DFT results

GaN (P63mc) with Be on 2.78% of the Ga sites (1.2×10²¹ cm⁻³), periodic array of neutral dopants, at the undoped r2SCAN lattice, no spin-orbit coupling
functional: LAK on r2SCAN geometries
remark: not checked against measurements
distance of the Fermi level below the top of the valence band when as many holes are added to the undoped host's rigid bands: 0.159 eV
Fermi-level density of states N(EF) for the same number of holes in rigid host bands: 1.2e+22 per eV per cm³

InP (space group F-43m) doped with 7.3×10²⁰ cm⁻³ Mg occupying 3.7% of the In sublattice, periodic dopant array, charge state q = 0, cell fixed to the undoped r2SCAN+rVV10 lattice, no SOC
functional: LAK on r2SCAN geometries
remark: not checked against measurements
penetration of the Fermi level into the valence band: 0.175 eV
depth of the Fermi level below the CBM: 1.813 eV

cubic SiC (3C, F-43m) with 3.12% of the silicon atoms replaced by gallium (1.5×10²¹ cm⁻³), periodic dopants in charge state q = 0, undoped lattice parameters from r2SCAN, w/o SOC
functional: r²SCAN
remark: not checked against measurements
distance of the Fermi level below the top of the valence band when as many holes are added to the undoped host's rigid bands: 0.159 eV
Fermi-level density of states N(EF) for the same number of holes in rigid host bands: 1.3e+22 per eV per cm³

arsenic-doped 2H-MoS₂ (P63/mmc) at a doping concentration of 2.3×10²¹ cm⁻³ (6.25% of S sites), neutral dopants periodically arranged in the layered bulk, cell fixed to the undoped r2SCAN+rVV10 one, spin-orbit interaction omitted
functional: HSE06 on r2SCAN+rVV10 geometries
remark: not checked against measurements
distance of the Fermi level below the top of the valence band when as many holes are added to the undoped host's rigid bands: 0.717 eV
Fermi-level density of states N(EF) for the same number of holes in rigid host bands: 9.9e+21 per eV per cm³

2H-MoTe2 (P63/mmc) with Ta on 3.12% of the Mo sites (4.1×10²⁰ cm⁻³), bulk layered crystal, periodic array of neutral dopants, at the undoped r2SCAN+rVV10 lattice, no spin-orbit coupling
functional: LAK on r2SCAN+rVV10 geometries
remark: not checked against measurements; the sampled k-points may miss some valleys
Fermi level position below the valence band maximum of the undoped host at the same hole concentration with a jellium background: 0.106 eV

Si3Ge (P-4m2) with B on 2.08% of the Si sites (7.5×10²⁰ cm⁻³), ordered alloy, periodic array of neutral dopants, site beside 4 Si, at the undoped r2SCAN lattice, site symmetry -42m, no spin-orbit coupling
functional: r²SCAN
remark: not checked against measurements; another form is close in energy, and other methods may prefer it
penetration of the Fermi level into the valence band: 0.283 eV
depth of the Fermi level below the CBM: 0.788 eV

Si₃Ge (space group P-4m2) in which Al replaces 3.12% of the Ge atoms (3.8×10²⁰ cm⁻³), ordered-alloy model without spin-orbit coupling, periodic arrangement of neutral dopant atoms, undoped bulk r2SCAN cell dimensions
functional: HSE06 on r2SCAN geometries
remark: not checked against measurements
distance of the Fermi level below the top of the valence band when as many holes are added to the undoped host's rigid bands: 0.180 eV
Fermi-level density of states N(EF) for the same number of holes in rigid host bands: 3.4e+21 per eV per cm³

heavily aluminum-doped Si₃Ge (P-4m2) with 4.17% silicon-site substitution (1.5×10²¹ cm⁻³), ordered alloy, periodic array of neutral dopants, site beside 2 Si and 2 Ge, at the undoped r2SCAN lattice, site symmetry mm2, no spin-orbit coupling
functional: LAK on r2SCAN geometries
remark: not checked against measurements; another form is close in energy, and other methods may prefer it
Fermi level position below the valence band maximum of the undoped host at the same hole concentration with a jellium background: 0.420 eV

niobium-doped 2H-MoSe₂ (P63/mmc) at a doping concentration of 2.0×10²¹ cm⁻³ (12.5% of Mo sites), neutral dopants periodically arranged in the layered bulk, cell fixed to the undoped r2SCAN+rVV10 one, spin-orbit interaction omitted
functional: r2SCAN on r2SCAN+rVV10 geometries
remark: not checked against measurements
distance of the Fermi level below the top of the valence band when as many holes are added to the undoped host's rigid bands: 0.466 eV
Fermi-level density of states N(EF) for the same number of holes in rigid host bands: 1.3e+22 per eV per cm³

InAs (F-43m) with a substitutional beryllium concentration of 1.1×10²¹ cm⁻³ (6.25% of the indium sublattice), periodic dopant array, charge state q = 0, cell fixed to the undoped r2SCAN+rVV10 lattice, no SOC
functional: r²SCAN
remark: not checked against measurements
distance of the Fermi level below the top of the valence band when as many holes are added to the undoped host's rigid bands: 0.282 eV
Fermi-level density of states N(EF) for the same number of holes in rigid host bands: 6.3e+21 per eV per cm³

B-substituted 4H-SiC (P63mc, 6.25% of Si atoms replaced, dopant density 3.0×10²¹ cm⁻³), charge-neutral periodic doping, hexagonal site bonded to 4 carbon atoms, cell fixed to the undoped r2SCAN lattice, dopant site symmetry 3m, no spin-orbit interaction
functional: HSE06 on r2SCAN geometries
remark: not checked against measurements; another form is close in energy, and other methods may prefer it
distance of the Fermi level below the top of the valence band when as many holes are added to the undoped host's rigid bands: 0.347 eV
Fermi-level density of states N(EF) for the same number of holes in rigid host bands: 1.4e+22 per eV per cm³

InP (F-43m) with Be on 3.12% of the In sites (6.1×10²⁰ cm⁻³), periodic array of neutral dopants, at the undoped r2SCAN+rVV10 lattice, no spin-orbit coupling
functional: LAK on r2SCAN geometries
remark: not checked against measurements
distance of the Fermi level below the top of the valence band when as many holes are added to the undoped host's rigid bands: 0.166 eV
Fermi-level density of states N(EF) for the same number of holes in rigid host bands: 5.7e+21 per eV per cm³

2H-MoS₂ (P63/mmc) substitutionally doped with tantalum to 7.7×10²⁰ cm⁻³ (4.17% of the molybdenum sites), neutral dopants periodically arranged in the layered bulk, cell fixed to the undoped r2SCAN+rVV10 one, spin-orbit interaction omitted
functional: TASK on r2SCAN+rVV10 geometries
remark: not checked against measurements
Fermi level position below the valence band maximum of the undoped host at the same hole concentration with a jellium background: 0.399 eV

InAs (F-43m) with a substitutional cadmium concentration of 1.1×10²¹ cm⁻³ (6.25% of the indium sublattice), periodic dopant array, charge state q = 0, cell fixed to the undoped r2SCAN+rVV10 lattice, no SOC
functional: LAK on r2SCAN geometries
remark: not checked against measurements
distance of the Fermi level below the top of the valence band when as many holes are added to the undoped host's rigid bands: 0.273 eV
Fermi-level density of states N(EF) for the same number of holes in rigid host bands: 6.5e+21 per eV per cm³

c-Si (Fd-3m) at a substitutional Al doping level of 3.9×10²⁰ cm⁻³ (atomic fraction 0.781%), periodic dopants in charge state q = 0, undoped lattice parameters from r2SCAN, w/o SOC
functional: LAK on r2SCAN geometries
remark: not checked against measurements
distance of the Fermi level below the top of the valence band when as many holes are added to the undoped host's rigid bands: 0.163 eV
Fermi-level density of states N(EF) for the same number of holes in rigid host bands: 3.7e+21 per eV per cm³

GaN (P63mc) with Be on 1.39% of the Ga sites (6.1×10²⁰ cm⁻³), periodic array of neutral dopants, at the undoped r2SCAN lattice, no spin-orbit coupling
functional: LAK on r2SCAN geometries
remark: not checked against measurements
distance of the Fermi level below the top of the valence band when as many holes are added to the undoped host's rigid bands: 0.103 eV
Fermi-level density of states N(EF) for the same number of holes in rigid host bands: 9.6e+21 per eV per cm³

2H-MoTe₂ (P63/mmc) substitutionally doped with arsenic to 5.4×10²⁰ cm⁻³ (2.08% of the tellurium sites), neutral dopants periodically arranged in the layered bulk, cell fixed to the undoped r2SCAN+rVV10 one, spin-orbit interaction omitted
functional: TASK on r2SCAN+rVV10 geometries
remark: not checked against measurements; the sampled k-points may miss some valleys
penetration of the Fermi level into the valence band: 0.091 eV
depth of the Fermi level below the CBM: 1.070 eV

InAs (F-43m) with Mg on 1.56% of the In sites (2.8×10²⁰ cm⁻³), periodic array of neutral dopants, at the undoped r2SCAN+rVV10 lattice, no spin-orbit coupling
functional: LAK on r2SCAN geometries
remark: not checked against measurements
penetration of the Fermi level into the valence band: 0.109 eV
depth of the Fermi level below the CBM: 0.724 eV

Si3Ge (P-4m2) with B on 6.25% of the Ge sites (7.5×10²⁰ cm⁻³), ordered alloy, periodic array of neutral dopants, at the undoped r2SCAN lattice, no spin-orbit coupling
functional: TASK on r2SCAN geometries
remark: not checked against measurements
distance of the Fermi level below the top of the valence band when as many holes are added to the undoped host's rigid bands: 0.318 eV
Fermi-level density of states N(EF) for the same number of holes in rigid host bands: 4e+21 per eV per cm³

InP (space group F-43m) doped with 3.1×10²⁰ cm⁻³ Mg occupying 1.56% of the In sublattice, periodic dopant array, charge state q = 0, cell fixed to the undoped r2SCAN+rVV10 lattice, no SOC
functional: r²SCAN
remark: not checked against measurements
Fermi level position below the valence band maximum of the undoped host at the same hole concentration with a jellium background: 0.112 eV

2H-MoSe₂ (P63/mmc) substitutionally doped with niobium to 3.2×10²⁰ cm⁻³ (2% of the molybdenum sites), neutral dopants periodically arranged in the layered bulk, cell fixed to the undoped r2SCAN+rVV10 one, spin-orbit interaction omitted
functional: LAK on r2SCAN+rVV10 geometries
remark: not checked against measurements
penetration of the Fermi level into the valence band: 0.163 eV
depth of the Fermi level below the CBM: 1.202 eV

Si3Ge (P-4m2) with Al on 12.5% of the Ge sites (1.5×10²¹ cm⁻³), ordered alloy, periodic array of neutral dopants, at the undoped r2SCAN lattice, no spin-orbit coupling
functional: LAK on r2SCAN geometries
remark: not checked against measurements
penetration of the Fermi level into the valence band: 0.386 eV
depth of the Fermi level below the CBM: 1.260 eV

Al-substituted 4H-SiC (P63mc, 2.78% of Si atoms replaced, dopant density 1.3×10²¹ cm⁻³), charge-neutral periodic doping, hexagonal site bonded to 4 carbon atoms, cell fixed to the undoped r2SCAN lattice, dopant site symmetry 3m, no spin-orbit interaction
functional: HSE06 on r2SCAN geometries
remark: not checked against measurements; another form is close in energy, and other methods may prefer it
penetration of the Fermi level into the valence band: 0.194 eV
depth of the Fermi level below the CBM: 3.214 eV

2H-WS₂ (P63/mmc) substitutionally doped with arsenic to 5.7×10²⁰ cm⁻³ (1.56% of the sulfur sites), neutral dopants periodically arranged in the layered bulk, cell fixed to the undoped r2SCAN+rVV10 one, spin-orbit interaction omitted
functional: r2SCAN on r2SCAN+rVV10 geometries
remark: not checked against measurements
distance of the Fermi level below the top of the valence band when as many holes are added to the undoped host's rigid bands: 0.357 eV
Fermi-level density of states N(EF) for the same number of holes in rigid host bands: 2.6e+21 per eV per cm³

GaAs (F-43m) with a substitutional germanium concentration of 1.4×10²¹ cm⁻³ (6.25% of the arsenic sublattice), periodic dopants in charge state q = 0, undoped lattice parameters from r2SCAN, w/o SOC
functional: TASK on r2SCAN geometries
remark: not checked against measurements
penetration of the Fermi level into the valence band: 0.326 eV
depth of the Fermi level below the CBM: 1.801 eV

SiGe (F-43m) with Al on 3.12% of the Si sites (7.3×10²⁰ cm⁻³), ordered alloy, periodic array of neutral dopants, at the undoped r2SCAN lattice, no spin-orbit coupling
functional: LAK on r2SCAN geometries
remark: not checked against measurements
Fermi level position below the valence band maximum of the undoped host at the same hole concentration with a jellium background: 0.289 eV

Si:Ga (Fd-3m, 3.12 at.% substitutional, N_Ga = 1.5×10²¹ cm⁻³), periodic dopants in charge state q = 0, undoped lattice parameters from r2SCAN, w/o SOC
functional: HSE06 on r2SCAN geometries
remark: not checked against measurements
distance of the Fermi level below the top of the valence band when as many holes are added to the undoped host's rigid bands: 0.394 eV
Fermi-level density of states N(EF) for the same number of holes in rigid host bands: 6.3e+21 per eV per cm³

B-substituted 4H-SiC (P63mc, 2.78% of Si atoms replaced, dopant density 1.3×10²¹ cm⁻³), charge-neutral periodic doping, hexagonal site bonded to 4 carbon atoms, cell fixed to the undoped r2SCAN lattice, dopant site symmetry 3m, no spin-orbit interaction
functional: TASK on r2SCAN geometries
remark: not checked against measurements; another form is close in energy, and other methods may prefer it
distance of the Fermi level below the top of the valence band when as many holes are added to the undoped host's rigid bands: 0.204 eV
Fermi-level density of states N(EF) for the same number of holes in rigid host bands: 9.8e+21 per eV per cm³

InAs (space group F-43m) doped with 6.6×10²⁰ cm⁻³ Mg occupying 3.7% of the In sublattice, periodic dopant array, charge state q = 0, cell fixed to the undoped r2SCAN+rVV10 lattice, no SOC
functional: TASK on r2SCAN geometries
remark: not checked against measurements
distance of the Fermi level below the top of the valence band when as many holes are added to the undoped host's rigid bands: 0.210 eV
Fermi-level density of states N(EF) for the same number of holes in rigid host bands: 4.9e+21 per eV per cm³

heavily indium-doped Si₃Ge (P-4m2) with 4.17% silicon-site substitution (1.5×10²¹ cm⁻³), ordered alloy, periodic array of neutral dopants, site beside 2 Si and 2 Ge, at the undoped r2SCAN lattice, site symmetry mm2, no spin-orbit coupling
functional: TASK on r2SCAN geometries
remark: not checked against measurements; another form is close in energy, and other methods may prefer it
distance of the Fermi level below the top of the valence band when as many holes are added to the undoped host's rigid bands: 0.479 eV
Fermi-level density of states N(EF) for the same number of holes in rigid host bands: 5.3e+21 per eV per cm³

InP (F-43m) with a substitutional silicon concentration of 1.2×10²¹ cm⁻³ (6.25% of the phosphorus sublattice), periodic dopant array, charge state q = 0, cell fixed to the undoped r2SCAN+rVV10 lattice, no SOC
functional: r²SCAN
remark: not checked against measurements
distance of the Fermi level below the top of the valence band when as many holes are added to the undoped host's rigid bands: 0.273 eV
Fermi-level density of states N(EF) for the same number of holes in rigid host bands: 7.1e+21 per eV per cm³

gallium-doped 4H-SiC (P6_3mc) with [Ga_Si] = 7.6×10²⁰ cm⁻³ (1.56% of that sublattice), charge-neutral periodic doping, hexagonal site bonded to 4 carbon atoms, cell fixed to the undoped r2SCAN lattice, dopant site symmetry 3m, no spin-orbit interaction
functional: LAK on r2SCAN geometries
remark: not checked against measurements; another form is close in energy, and other methods may prefer it
Fermi level position below the valence band maximum of the undoped host at the same hole concentration with a jellium background: 0.137 eV